When Ta₃W₅ (Pmm2, No. 25) is calculated with DFT (r2SCAN), the formation energy is 0.05 eV/atom.

When NbRh₃ (Pm3̄m, No. 221) ((110) in-plane biaxial strain of -3%) is calculated with HSE12 (remark: without LO-TO splitting), the highest zone-center phonon is 286 cm-1.

When FrKTiCl6 (F-43m) is calculated with DFT (r2SCAN), the lowest optical phonon at the zone centre (negative if imaginary) is 30.42 cm⁻¹, the mean electronic relative permittivity is 3.050, the long-wavelength refractive index (mean over directions) is 1.746 and the birefringence (extraordinary less ordinary index) is 0.000.

We ran hybrid DFT (HSE06) on SeV (P6₃/mmc, No. 194) (uniaxial [0001] strain of +2%) (remark: not the ground state) and found that its lowest optical phonon at the zone centre (negative if imaginary) is 153.2 cm⁻¹.